Computed values

compound, space group, functional, remark, mixing enthalpy with respect to Pc Mg2GeSiN4 and Pc Mg2SnSiN4 [meV per atom]
ordered MgSn0.25Ge0.25Si0.5N2, "P1, triclinic", LAK, doubtful: it includes the strain energy of another functional's geometry, 9.695